Task: estimate the DFT (r2SCAN) result for TbZnSn₂ intermetallic (P4/nmm).
Answer: tin 5p occupation number per atom 2.9 and mean energy of the filled tin 5p states measured from the Fermi level -2.67 eV

Task: estimate the DFT (r2SCAN) result for Lu₂O₄ (C2/m).
Answer: electron DOS effective mass 6.3 m₀, electron effective density of states (Nc) at 300 K 3.9e+20 per cm³, energy offset of the second conduction band from the first 0.34 eV, hole effective mass 2.2 m₀, hole DOS effective mass 3.9 m₀ and VB effective density of states at 300 K 2e+20 per cm³

Q: What does r2SCAN+U give for CeInGa₂I₆ (cerium indium gallium iodide) (R3)?
A: The magnetic moment per atom is 0.10 μB per atom.

Q: What does r2SCAN+rVV10 give for K2CeYTe4 (P2/m)?
A: The magnitude of the Ce spin magnetic moment with spin-orbit coupling is 1.03 μB.

Task: estimate the DFT (r2SCAN) result for Pt₉Ag₃B₅ (platinum silver boride) (P-62m).
Answer: 400–700 nm absorption cross section per volume of a sphere in water in the small-particle limit 16 μm²/μm³ and 700–1350 nm absorption cross section per volume of a sphere in water in the small-particle limit 4.5 μm²/μm³

Q: What does r2SCAN+rVV10 give for La₄P₂SeCl (P2/m)?
A: The mean atoms-in-molecules (AIM) charge on La is 1.55 e, the mean atoms-in-molecules (AIM) charge on P is -1.91 e, the mean atoms-in-molecules (AIM) charge on Se is -1.46 e and the mean atoms-in-molecules (AIM) charge on Cl is -0.93 e.

Q: What does r2SCAN+U give for WMnYRbO₆ (P2₁)?
A: The shortest W–O bond length is 1.79 Å, the shortest Mn–O bond length is 2.04 Å, the shortest Y–O bond length is 2.23 Å and the shortest Rb–O bond length is 2.77 Å.

Q: What does DFT (r2SCAN) give for Y₂Ag₂In₃ intermetallic (C2/m)?
A: The reflectivity for light of wavelength 450 nm is 51 %, the reflectivity for light of wavelength 550 nm is 56 %, the reflectivity for light of wavelength 633 nm is 58 % and the reflectivity for light of wavelength 650 nm is 58 %.

Q: What does DFT (r2SCAN) give for Ca₂RuPdN (calcium ruthenium palladium nitride) (P4/mmm)?
A: The ruthenium 4d occupation number per atom is 7.2, the mean energy of the filled ruthenium 4d states measured from the Fermi level is -2.10 eV, the palladium 4d occupation number per atom is 9.7, the mean energy of the filled palladium 4d states measured from the Fermi level is -2.43 eV, the nitrogen 2p occupation number per atom is 4.3 and the mean energy of the filled nitrogen 2p states measured from the Fermi level is -4.58 eV.

Task: estimate the r2SCAN shifted to the HSE06 gap result for Sr₂RhO₃ (strontium rhodium oxide) (Immm).
Answer: direct absorption edge (α = 10 μm⁻¹) 1.71 eV and ideal PCE at 0.5 μm absorber thickness (direct transitions only) 31.7 %

Q: What does r2SCAN+U shifted to the HSE06 gap give for CuV₂O₁₀P₂ (P2₁/c)?
A: The direct absorption edge (α = 1 μm⁻¹) is 2.78 eV, the calculated absorption onset energy minus bandgap is 0.01 eV, the direct absorption edge (α = 10 μm⁻¹) is 3.11 eV, the absorption coefficient at 589 nm from direct transitions is 0.00 per μm and the ideal PCE at 0.5 μm absorber thickness (direct transitions only) is 5.3 %.

Q: What does r2SCAN with spin–orbit coupling give for Rb₂SiAs₂ (Ibam)?
A: The E_g (r2SCAN+SOC) is 1.35 eV.

Task: estimate the r2SCAN+rVV10 result for BaCuCrTe₃ (barium copper chromium telluride) (Cmcm).
Answer: absolute value of eQV_zz/h at the copper nucleus 2.67 MHz, highest NQR transition frequency for Cu 1.43 MHz, chromium electric field gradient (V_zz) 0.72 ×10²¹ V/m², (V_xx − V_yy)/V_zz at the Cr site 0.02, absolute value of eQV_zz/h at the chromium nucleus 2.62 MHz and highest NQR transition frequency for Cr 1.31 MHz

Q: What does DFT (r2SCAN) give for Y4AgSeS2 (P2/m)?
A: The 400–700 nm absorption cross section per volume of a sphere in water in the small-particle limit is 32 μm²/μm³ and the 700–1350 nm absorption cross section per volume of a sphere in water in the small-particle limit is 8.3 μm²/μm³.

Q: What does DFT (r2SCAN) give for AgScC₂O₆ (C2/c)?
A: The volume per atom is 11.0 Å3/atom.

Task: estimate the DFT (r2SCAN) result for HfZr₂In intermetallic (P4/mmm).
Answer: 400–700 nm absorption cross section per volume of a sphere in water in the small-particle limit 15 μm²/μm³ and 700–1350 nm absorption cross section per volume of a sphere in water in the small-particle limit 4.3 μm²/μm³

Task: estimate the DFT (r2SCAN) result for Y₂CoIr₄P₃ (yttrium cobalt iridium phosphide) (P-4m2).
Answer: DOS at the Fermi level (SOC included) 0.39 per eV per atom and atomization energy per atom with SOC 5.81 eV per atom

Q: What does r2SCAN shifted to the HSE06 gap give for Ag₂PdPt₃S₈ (silver palladium platinum sulfide) (P2/m)?
A: The calculated absorption onset energy minus bandgap is 0.37 eV, the direct absorption edge (α = 10 μm⁻¹) is 1.47 eV, the absorption coefficient at 589 nm from direct transitions is 39 per μm and the ideal PCE at 0.5 μm absorber thickness (direct transitions only) is 18.8 %.

Task: estimate the r2SCAN+rVV10 result for Ag₂AuSnSe₄ (silver gold tin selenide) (I-42m).
Answer: ħω_p 2.59 eV, rms band velocity at the Fermi level 3.39 ×10⁵ m/s, ρ·λ 27.0 ×10⁻¹⁶ Ω m², ħω_p,min 2.54 eV, maximum plasma frequency 2.61 eV and resistivity–mean free path product along the best axis 25.8 ×10⁻¹⁶ Ω m²

Q: What does DFT (r2SCAN) give for Ca₃Pd₄Bi₂ intermetallic (C2/m)?
A: The N(E_F) is 0.26 per eV per atom.

Q: What does DFT (r2SCAN) give for K₂CuFeC₆N₆ (C2/m)?
A: The VB effective density of states at 300 K is 2.4e+20 per cm³, the valence-band separation E_v1 − E_v2 within the VBM spin channel is 0.01 eV and the energy offset to the valence-band maximum of the other spin channel is 0.00 eV.

Task: estimate the r2SCAN+rVV10 result for TlSbO3 (P-31c).
Answer: ratio of bulk modulus to shear modulus 1.68, longitudinal speed of sound 3.29 km/s, transverse wave speed c_T 1.89 km/s, mean sound velocity v_m 2.10 km/s, θ_Debye 242 K and minimum lattice thermal conductivity 0.59 W/(m·K)

Q: What does hybrid DFT (HSE06) give for C₁₃H₁₄N₄O₄ (P-1)?
A: The calculated E_g is 2.52 eV.

Q: What does DFT (r2SCAN) give for Sc₉MgIn₂ intermetallic (P4/mmm)?
A: The number of electrons per f.u. not assigned to any atom is 0.30.

Q: What does r2SCAN+rVV10 give for SnHgCu₂Te₂Se₂ (Fmm2)?
A: The tin 5p occupation number per atom is 2.1, the tellurium 5s occupation number per atom is 1.8, the mean energy of the filled tellurium 5s states measured from the Fermi level is -11.78 eV, the tellurium 5p occupation number per atom is 4.6, the mean energy of the filled tellurium 5p states measured from the Fermi level is -3.19 eV and the selenium 4p occupation number per atom is 4.7.

Q: What does DFT (r2SCAN) give for Ni₃PtSi₄ (nickel platinum silicide) (Pm)?
A: The unscreened Drude plasma frequency ħω_p is 4.84 eV, the smallest eigenvalue of the unscreened plasma frequency tensor is 4.07 eV, the energy of the lowest-lying plasmon is 20.84 eV, the solar absorptivity of the opaque material is 48 %, the daylight transmittance of a 10 nm film is 23 % and the hyperbolic spectral bandwidth Δ(ħω) is 0.00 eV.

Q: What does DFT (r2SCAN) give for Sr₂Pd₃CuAs₄ (strontium palladium copper arsenide) (P-4m2)?
A: The mean atoms-in-molecules (AIM) charge on Sr is 1.43 e, the mean atoms-in-molecules (AIM) charge on Pd is -0.42 e, the mean atoms-in-molecules (AIM) charge on Cu is 0.14 e and the mean atoms-in-molecules (AIM) charge on As is -0.43 e.

Q: What does DFT (r2SCAN) give for Y₃Cu₇Al₂ intermetallic (R-3m)?
A: The unscreened Drude plasma frequency ħω_p is 4.06 eV, the smallest eigenvalue of the unscreened plasma frequency tensor is 3.61 eV, the energy of the lowest-lying plasmon is 13.71 eV, the localized surface plasmon resonance quality factor −ε_1/ε_2 at 633 nm is 0.75, the solar absorptivity of the opaque material is 35 % and the daylight transmittance of a 10 nm film is 37 %.

Task: estimate the DFT (r2SCAN) result for Ta₃TiGe₂C₂ (P3m1).
Answer: ρλ along the worst axis 22.9 ×10⁻¹⁶ Ω m²

Task: estimate the DFT (r2SCAN) result for CuZn₂ intermetallic (Cmcm).
Answer: average Bader volume of Cu 12.6 Å³ and average Bader volume of Zn 13.2 Å³

Q: What does DFT (r2SCAN) give for Rh₅Sc₂GeSi₂ (P4/mbm)?
A: The mean atoms-in-molecules (AIM) charge on Sc is 1.68 e, the mean atoms-in-molecules (AIM) charge on Rh is -0.96 e, the mean atoms-in-molecules (AIM) charge on Ge is 0.14 e and the mean atoms-in-molecules (AIM) charge on Si is 0.65 e.

Task: estimate the DFT (r2SCAN) result for PbLuF₅ (lead lutetium fluoride) (C2/c).
Answer: hole mass 13° off [10−1] 3.2 m₀, hole mass 3° off [101] 4.5 m₀ and hole effective mass along [010] 8.2 m₀